Simulation summary

Formula	Case	Method	Result
A-type lanthana	Fe substitutional on La	r2SCAN	r_min(Fe–O), charge state q = -3 1.86 Å; iron displacement from the lattice site in the -3 charge state 1.02 Å
yttrium aluminum garnet (Y₃Al₅O₁₂)	Fe substitutional on Y	HSE06	r_min(Fe–O), charge state q = +2 1.95 Å; iron displacement from the lattice site in the +2 charge state 0.63 Å; r_min(Fe–O), charge state q = +1 1.96 Å; iron displacement from the lattice site in the +1 charge state 0.61 Å; r_min(Fe–O), charge state q = 0 2.10 Å; iron displacement from the lattice site in the 0 charge state 0.40 Å